Calculated properties

Task: estimate the r2SCAN+rVV10 result for GeS$_4$ [I-4c2].
Answer: net spin moment 0.0 μB/atom

Q: What does r²SCAN give for HfCrSn$_2$ [Pmma]?
A: The net spin moment is 0.0 μB/atom.

Task: estimate the r²SCAN result for Ba2SrGe2 [R-3].
Answer: net spin moment 0.0 μB/atom

Q: What does r²SCAN give for BaTcO3 [P63mc]?
A: The net spin moment is 0.0 μB/atom.

Task: estimate the r²SCAN result for Cu$_4$MgRh$_3$O$_8$ [R-3m] (remark: the magnetic order is undecided).
Answer: net spin moment 0.1 μB/atom

Q: What does r2SCAN+rVV10 give for Cu3Cd2Zn [R-3m]?
A: The net spin moment is 0.0 μB/atom.

Task: estimate the r²SCAN result for Ta$_3$N$_2$ [P31m].
Answer: net spin moment 0.0 μB/atom

Q: What does r2SCAN+U give for Fe$_{10}$V$_9$O$_{30}$ [P1]?
A: The net spin moment is 0.7 μB/atom.

Task: estimate the r²SCAN result for Mn$_2$Al$_9$ [C2/m].
Answer: net spin moment 0.0 μB/atom

Q: What does r²SCAN give for Sc$_3$Sn$_4$B [P-1]?
A: The net spin moment is 0.0 μB/atom.

Q: What does r2SCAN+rVV10 give for Y$_2$GaP$_3$ [Pmn2$_1$]?
A: The net spin moment is 0.0 μB/atom.

Task: estimate the r2SCAN+U result for CuZnNiO$_3$ [P2$_1$/c].
Answer: net spin moment 0.0 μB/atom

Task: estimate the r2SCAN+rVV10 result for PbSnS$_2$ [R-3m].
Answer: net spin moment 0.0 μB/atom

Task: estimate the r2SCAN+rVV10 result for CoSiTe$_4$ [C2/c].
Answer: net spin moment 0.0 μB/atom

Task: estimate the r²SCAN result for Cr$_2$CoGa [P2/m].
Answer: net spin moment 0.1 μB/atom

Q: What does r2SCAN+rVV10 give for Ag$_4$CoS$_3$ [I4/mmm]?
A: The net spin moment is 0.0 μB/atom.

Q: What does r2SCAN+rVV10 give for NiN$_2$O$_2$F$_4$ [Pnnm] (remark: the magnetic order is undecided)?
A: The net spin moment is 0.2 μB/atom.

Q: What does r²SCAN give for La$_3$Au$_5$Si$_2$ [Cm]?
A: The net spin moment is 0.0 μB/atom.

Q: What does r²SCAN give for B$_2$N$_2$Se [P2$_1$]?
A: The net spin moment is 0.0 μB/atom.

Task: estimate the r²SCAN result for Sr$_4$Fe$_6$O$_{12}$Te [I-43m].
Answer: net spin moment 0.0 μB/atom

Q: What does r²SCAN give for FePd2Be3 [P4/mmm]?
A: The net spin moment is 0.2 μB/atom.

Q: What does r2SCAN+U+rVV10 give for Sn$_2$VO$_3$ [P-1] (remark: the magnetic order is undecided)?
A: The net spin moment is 0.0 μB/atom.

Task: estimate the r²SCAN result for ScNbO$_3$ [P1].
Answer: net spin moment 0.0 μB/atom

Q: What does r²SCAN give for CaLaNi$_4$Pt$_6$ [P6/mmm]?
A: The net spin moment is 0.0 μB/atom.